diffusion of subsurface S toward the Si/Ti-terminated TiSi(210) surface, axes b < c < a, 1.0 S atoms/nm², from its most stable site up to 2.15 Å deep to that on the surface | RPBE on rescaled rev-vdW-DF2 geometries (remark: not checked against measurements; metastable, as a structure with a displaced host atom lies over 1 eV lower; the saddle leads to a state with a displaced host atom) | ZPE-uncorrected overall barrier: 0.23 eV
Si(100)-(2×1):H (one H per dimer atom), reaction Si-H* + Al(OiPr)3 → Si-Al(OiPr)2* + iPrOH (ligand exchange on a hydrogen-ended surface), A_cell = 1.18 nm² | r2SCAN+rVV10 (remark: not checked against measurements) | effective barrier with desorption included (largest climb from any state to a later one along the reaction path): 1.37 eV
otherwise clean Ge(001)-2×1, reaction B(C2H5)2* → BC2H5* + H* + C2H4(g) (β-hydride elimination; the group's β H atom goes to a surface Ge atom that is three or more bonds from its site) at the two atoms of one dimer (Ge-B(C2H5)2 and Ge-H), 2.56 nm² cell | RPBE//r2SCAN+rVV10 (remark: not checked against measurements; a spin crossing wasn't calculated; the saddle covers only part of the step) | overall reaction barrier, maximum energy rise from any state to a subsequent state, including product desorption: 2.09 eV
GaF3(01-12) (5-fold-coordinated site), ligand transfer F* + SiCl4 → Cl* + SiFCl3, which hands Cl to a top Ga atom (originally bonded to 5 F; already with 1 Cl in place of as many F), 2.01 nm² slab cell | rev-vdW-DF2//r2SCAN+rVV10 (remark: r2SCAN+rVV10 missed its lab check on barriers; a higher saddle may lie on the way; other bonds change too; the ligand ends on another atom; the saddle covers only a later part of the step) | overall activation energy with desorption included, taken as the largest climb from any state to a later one: 0.05 eV
out-diffusion of N toward the Mo/Si-terminated t-MoSi2(110) surface, weakest-bound N_ads of 3 per cell (5.6 atoms nm⁻²), starting 2.15–4.3 Å below the surface and ending in the first 2.15 Å below it, both at minimum-energy sites, coadsorbates staying on the surface | RPBE on rescaled rev-vdW-DF2 geometries (remark: not checked against measurements) | ZPE-uncorrected overall barrier: 0.58 eV
fluorinated w-ZnO(10-10) (11.9 F/nm²), ligand transfer F* + Zn(acac)2 → acac* + ZnF(acac), which hands acac to a top Zn atom (originally bonded to 4 F and 1 O), 1.34 nm² slab cell | r2SCAN+rVV10 (remark: this method missed its lab check on barriers; a higher saddle may lie on the way; a lower path may exist; a more strongly bound state lies off this path; the saddle may be that of another motion; the surface is metastable, as it has a lower form) | overall activation energy with desorption included, taken as the largest climb from any state to a later one: 2.21 eV
hydroxylated anatase TiO2(001) with 4.7 terminal OH/nm², reaction O-H* + O-Ti(OtBu)3* → (O)2Ti(OtBu)2* + tBuOH (later ligand exchange; following O-H* + Ti(OtBu)4 → O-Ti(OtBu)3* + tBuOH; the grafted Ti is bonded to one O and one OH of the surface), in-plane supercell area 1.28 nm² | r2SCAN+rVV10 (remark: this method missed its lab check on barriers; the path ends above the lowest product, and the step's own rise may be far lower) | overall reaction barrier, maximum energy rise from any state to a subsequent state, including product desorption: 1.59 eV
HfF4(100), ligand transfer F* + HCOOH → HCOO* + HF, which hands HCOO to a top Hf atom (originally bonded to 6 F), 1.52 nm² cell | rev-vdW-DF2//r2SCAN+rVV10 (remark: r2SCAN+rVV10 missed its lab check on barriers; the product has a lower form) | overall activation energy with desorption included, taken as the largest climb from any state to a later one: 1.64 eV
MgCl2(10-14) facet, ligand transfer Cl* + Zn(C2H5)2 → C2H5* + ZnCl(C2H5), which hands C2H5 to a top Mg atom (originally bonded to 5 Cl), 1.56 nm² slab cell | ωB97M-V//r2SCAN+rVV10 (remark: r2SCAN+rVV10 missed its lab check on barriers; a lower path may exist; the product has a lower form; the saddle may be that of another motion) | overall activation energy with desorption included, taken as the largest climb from any state to a later one: 2.15 eV
outward diffusion of N at the Mo(100) surface, 1.3 N atoms/nm², from its most stable site up to 2.15 Å deep to that on the surface | BEEF-vdW on rescaled rev-vdW-DF2 geometries (remark: the same calculation in rev-vdW-DF2 missed its lab check; run without spin, though it may be magnetic) | ZPE-uncorrected overall barrier: 1.76 eV
subsurface B migration toward the (110) surface of Cu, initial state: most stable subsurface site down to 2.15 Å, final state: most stable surface site, 1.8 B atoms nm⁻² | RPBE on rescaled rev-vdW-DF2 geometries (remark: not checked against measurements; a host atom moved far off its site; the saddle leads to a state with a displaced host atom) | ZPE-uncorrected overall barrier: 0.25 eV
migration of the C atom from a deeper site toward the Sc-terminated (010) surface of ScSi, axes c < a < b, 1.7 C atoms/nm², from its most stable site 2.15 to 4.3 Å deep to that up to 2.15 Å deep | RPBE on rescaled rev-vdW-DF2 geometries (remark: not checked against measurements; run without spin, though it may be magnetic) | ZPE-uncorrected overall barrier: 1.49 eV
five-coordinate site of α-AlF3(01-12), ligand transfer F* + SiCl4 → Cl* + SiFCl3, which hands Cl to a top Al atom (originally bonded to 5 F; already with 1 Cl in place of as many F), 1.92 nm² slab cell | rev-vdW-DF2//r2SCAN+rVV10 (remark: r2SCAN+rVV10 missed its lab check on barriers; a more strongly bound state lies off this path; other bonds change too; the barrier may be largely the molecule's release from another site; the ligand ends on another atom) | overall activation energy with desorption included, taken as the largest climb from any state to a later one: 0.62 eV
Pd(111) with 3.8×10¹⁴ cm⁻² Br adsorbed on the terrace, etch step *PdBr + *Br → PdBr2(g) (the Pd is an adatom, and takes Br from the terrace), 1.05 nm² slab cell | rev-vdW-DF2//r2SCAN+rVV10 (remark: not checked against measurements; its electronic state is in doubt; the open-shell product is less sure; the saddle may be that of another motion) | overall activation energy with desorption included, taken as the largest climb from any state to a later one: 3.65 eV
H migration toward the surface in the Si/Ti-terminated C54-TiSi2(131) slab, axes a < b < c, the most weakly bound atom of an adsorbed layer of 9.5 H atoms/nm² (7 per cell), with the others left on the surface, from its most stable site up to 2.15 Å deep to that on the surface | rev-vdW-DF2 (remark: not checked against measurements) | ZPE-uncorrected overall barrier: 0.23 eV | zero-point energy correction to the barrier: -0.03 eV | pre-exp. factor (300 °C): 7.8e+12 s⁻¹
inward diffusion of C at the TiN(100) surface, 1.4 C atoms/nm², from its most stable site on the surface to that up to 2.15 Å deep | RPBE on rescaled rev-vdW-DF2 geometries (remark: not checked against measurements; run without spin, though it may be magnetic) | ZPE-uncorrected overall barrier: 0.03 eV
InF3(01-12), ligand transfer F* + B(CH3)3 → CH3* + BF(CH3)2, which hands CH3 to a top In atom (originally bonded to 6 F), 1.17 nm² cell | r2SCAN+rVV10 (remark: this method missed its lab check on barriers; a more strongly bound state lies off this path) | overall activation energy with desorption included, taken as the largest climb from any state to a later one: 0.78 eV
penetration of atomic carbon into the aluminum-terminated (110) surface of Al3Ta, θ_C = 1.4 atoms/nm², lowest surface minimum → lowest subsurface minimum ≤ 2.15 Å deep | BEEF-vdW on rescaled rev-vdW-DF2 geometries (remark: not checked against measurements) | ZPE-uncorrected overall barrier: 1.17 eV
diffusion of subsurface C toward the Si/Ti-terminated Ti5Si3(0001) surface, 2.1 C atoms/nm², from the lowest-energy site at a depth of 2.15–4.3 Å to the lowest-energy site within 2.15 Å below the surface | rev-vdW-DF2 (remark: not checked against measurements) | ZPE-uncorrected overall barrier: 3.39 eV | zero-point energy correction to the barrier: -0.02 eV | pre-exp. factor (300 °C): 8.2e+12 s⁻¹
ScF3(100) (5-fold-coordinated site), ligand transfer F* + SiCl4 → Cl* + SiFCl3, which hands Cl to a top Sc atom (originally bonded to 5 F), 1.62 nm² slab cell | RPBE//r2SCAN+rVV10 (remark: r2SCAN+rVV10 missed its lab check on barriers; a more strongly bound state lies off this path) | overall activation energy with desorption included, taken as the largest climb from any state to a later one: 0.96 eV
ZnF2(110) facet, ligand transfer F* + SiBr4 → Br* + SiFBr3, which hands Br to a top Zn atom (originally bonded to 5 F), 1.65 nm² slab cell | RPBE//r2SCAN+rVV10 (remark: r2SCAN+rVV10 missed its lab check on barriers; a more strongly bound state lies off this path) | overall activation energy with desorption included, taken as the largest climb from any state to a later one: 1.05 eV
β-Si3N4(0001), surface coverage 6.0 NH2 nm⁻² and 6.0 NH nm⁻², reaction N-H* + HfCl4 → N-HfCl3* + HCl (first ligand exchange), in-plane supercell area 1.50 nm² | r2SCAN+rVV10 (remark: this method missed its lab check on barriers; a higher saddle may lie on the way; a lower path may exist; the path ends above the lowest product, and the step's own rise may be far lower) | overall reaction barrier, maximum energy rise from any state to a subsequent state, including product desorption: 1.14 eV
hydroxylated monoclinic-phase HfO2(-111) at 2.3 terminal plus 2.3 bridging OH per nm², reaction O-H* + ZnCl2 → O-ZnCl* + HCl (first ligand exchange), A_cell = 1.31 nm² | HSE06-D3(BJ)//r2SCAN+rVV10 (remark: r2SCAN+rVV10 missed its lab check on barriers; the path ends above the lowest product, and the step's own rise may be far lower) | effective barrier with desorption included (largest climb from any state to a later one along the reaction path): 3.00 eV
inward diffusion of O at the Ru(10-11) surface, the most weakly bound atom of an adsorbed layer of 10.6 O atoms/nm² (7 per cell), with the others left on the surface, from its most stable site on the surface to that up to 2.15 Å deep | r2SCAN+rVV10 on rescaled rev-vdW-DF2 geometries (remark: not checked against measurements) | ZPE-uncorrected overall barrier: 2.61 eV
inward diffusion of C at the Al/Ru-terminated RuAl(110) surface, 1.3 C atoms/nm², from its most stable site up to 2.15 Å deep to that 2.15 to 4.3 Å deep | BEEF-vdW on rescaled rev-vdW-DF2 geometries (remark: not checked against measurements) | ZPE-uncorrected overall barrier: 1.51 eV
indiffusion of atomic nitrogen at the cobalt/silicon-terminated CoSi(100) surface, 5.1 N/nm² (4/cell), weakest-bound adatom, surface → subsurface (≤ 2.15 Å deep), most stable site of each, rest on the surface | RPBE on rescaled rev-vdW-DF2 geometries (remark: not checked against measurements; metastable, as a structure with two adatoms bonded lies lower; the saddle leads to a state with a displaced host atom) | ZPE-uncorrected overall barrier: 0.70 eV
α-cristobalite SiO2(101) with 4.9 single silanols per nm², reaction O-H* + Ta(NtBu)(NEtMe)3 → O-Ta(NtBu)(NEtMe)2* + HNEtMe (first ligand exchange), 1.63 nm² cell | HSE06-D3(BJ)//r2SCAN+rVV10 (remark: r2SCAN+rVV10 missed its lab check on barriers; no saddle was found; the barrier from the intact adsorbed state is unknown) | effective barrier with desorption included (largest climb from any state to a later one along the reaction path): 0.36 eV
bare InP(110), etch step *PH2 + *PH → *P + PH3(g) (PH3 forming from PH2 and a neighbouring PH; once the site has reacted with 3 HBr), 1.47 nm² cell | r2SCAN+rVV10 (remark: not checked against measurements; a better way to the gas may need less; a higher saddle may lie on the way; other bonds change too; the initial surface may have a lower form; the reference surface relaxed to a lower form; the saddle covers only a later part of the step) | overall activation energy with desorption included, taken as the largest climb from any state to a later one: 1.76 eV
N migration toward the interior of iridium at its stepped (211) surface, 5.5 N/nm² (4/cell), weakest-bound adatom, surface → subsurface (≤ 2.15 Å deep), most stable site of each, rest on the surface | rev-vdW-DF2 (remark: not checked against measurements; metastable, as a structure with two adatoms bonded lies lower) | ZPE-uncorrected overall barrier: 2.06 eV | zero-point energy correction to the barrier: -0.01 eV | pre-exp. factor (300 °C): 3.8e+12 s⁻¹
inward diffusion of F at the Al-terminated γ-TiAl(110) surface, indices of the four-atom cell, the most weakly bound atom of an adsorbed layer of 4.4 F atoms/nm² (3 per cell), with the others left on the surface, from its most stable site on the surface to that up to 2.15 Å deep | rev-vdW-DF2 (remark: not checked against measurements; the saddle leads to a state with another adatom moved) | ZPE-uncorrected overall barrier: 2.47 eV | zero-point energy correction to the barrier: 0 eV | pre-exp. factor (300 °C): 3.8e+12 s⁻¹
migration of the F atom from a deeper site toward the Al-terminated (110) surface of Al3Ti, surface coverage of 5.7 F atoms per nm², 4 per supercell, most weakly adsorbed atom going from its most favorable site no deeper than 2.15 Å to its most favorable surface site, the rest left on the surface | rev-vdW-DF2 (remark: not checked against measurements; a lower route may have been missed) | ZPE-uncorrected overall barrier: 1.18 eV | zero-point energy correction to the barrier: 0 eV | pre-exp. factor (300 °C): 3.6e+12 s⁻¹